Calculated properties

## MnPdO6 in P1
r2SCAN+rVV10 results
average Mn Bader charge: 2.03 e
average Pd Bader charge: 1.59 e
average O Bader charge: -0.60 e

## γ-BiB3O6 in P21/c
r2SCAN meta-GGA results
average Bi Bader charge: 2.07 e
average B Bader charge: 2.44 e
average O Bader charge: -1.57 e

## Rh6Zn5Ge in Cmmm
r2SCAN meta-GGA results
average Rh Bader charge: -0.48 e
average Zn Bader charge: 0.48 e
average Ge Bader charge: 0.49 e

## C13H15N3O2S in P-1
r2SCAN+rVV10 results
average C Bader charge: 0.19 e
average H Bader charge: 0.08 e
average O Bader charge: -1.39 e
average N Bader charge: -1.35 e
average S Bader charge: 3.16 e

## C26H20MnN10O4S2 in P-1
r2SCAN+rVV10 results
average Mn Bader charge: 1.58 e
average C Bader charge: 0.38 e
average O Bader charge: -1.22 e
average N Bader charge: -1.12 e
average H Bader charge: 0.21 e
average S Bader charge: 0.19 e

## YPtF7 in P2_1/c
r2SCAN meta-GGA results
average Y Bader charge: 2.45 e
average Pt Bader charge: 2.11 e
average F Bader charge: -0.65 e

## CaSc3In4 in R-3m
r2SCAN meta-GGA results
average Ca Bader charge: 1.26 e
average Sc Bader charge: 1.35 e
average In Bader charge: -1.33 e

## Ag4ZnIn2 in C2/m
r2SCAN meta-GGA results
average Ag Bader charge: -0.21 e
average Zn Bader charge: 0.24 e
average In Bader charge: 0.30 e

## Pd6AgAs in C2/m
r2SCAN meta-GGA results
average Pd Bader charge: -0.07 e
average Ag Bader charge: 0.14 e
average As Bader charge: 0.28 e

## Pd2Pt2Au3 in C2/m
r2SCAN meta-GGA results
average Pd Bader charge: 0.12 e
average Pt Bader charge: -0.10 e
average Au Bader charge: -0.02 e

## CoTiO3 in R-3
r2SCAN+U results
average Co Bader charge: 1.44 e
average Ti Bader charge: 2.35 e
average O Bader charge: -1.26 e

## Mg2Pd3Si2 in R3m
r2SCAN meta-GGA results
average Mg Bader charge: 1.62 e
average Pd Bader charge: -1.06 e
average Si Bader charge: -0.04 e

## La2Pd3Al5 in Ibam
r2SCAN meta-GGA results
average La Bader charge: 1.45 e
average Pd Bader charge: -2.31 e
average Al Bader charge: 0.81 e

## CsNiF3 in R-3m
r2SCAN+U results
average Cs Bader charge: 0.93 e
average Ni Bader charge: 1.46 e
average F Bader charge: -0.80 e

## Y2Cu3Al5 in Ibam
r2SCAN meta-GGA results
average Y Bader charge: 1.64 e
average Cu Bader charge: -2.16 e
average Al Bader charge: 0.64 e

## Li7CrN4 in P42/nmc
r2SCAN meta-GGA results
average Li Bader charge: 0.86 e
average Cr Bader charge: 1.64 e
average N Bader charge: -1.91 e

## NaInNpS4 in Imma
r2SCAN+rVV10 results
average Na Bader charge: 0.85 e
average In Bader charge: 1.46 e
average Np Bader charge: 2.08 e
average S Bader charge: -1.10 e

## LaPdAuSn in P-6m2
r2SCAN meta-GGA results
average La Bader charge: 1.62 e
average Pd Bader charge: -0.75 e
average Au Bader charge: -0.93 e
average Sn Bader charge: 0.07 e

## MgFe2Cr3O8 in Cm
r2SCAN+U results
average Mg Bader charge: 1.75 e
average Fe Bader charge: 1.68 e
average Cr Bader charge: 1.85 e
average O Bader charge: -1.33 e

## Ba2OF2 in P42/mcm
r2SCAN meta-GGA results
average Ba Bader charge: 1.57 e
average O Bader charge: -1.39 e
average F Bader charge: -0.88 e

## Zn5Ga2Al in Pbam
r2SCAN meta-GGA results
average Zn Bader charge: -0.04 e
average Ga Bader charge: -0.29 e
average Al Bader charge: 0.76 e

## MgIn5Te8 in C2
r2SCAN+rVV10 results
average Mg Bader charge: 1.59 e
average In Bader charge: 0.76 e
average Te Bader charge: -0.68 e

## Zn2FeTa2O8 in C2/c
r2SCAN+U results
average Zn Bader charge: 1.37 e
average Fe Bader charge: 1.55 e
average Ta Bader charge: 2.99 e
average O Bader charge: -1.28 e

## CuMn2O6 in P-31m
r2SCAN+U results
average Cu Bader charge: 1.44 e
average Mn Bader charge: 2.02 e
average O Bader charge: -0.91 e